Ca3PdGa3Ge2 (P-62m) | PBEsol | formation enthalpy: -0.67 eV/atom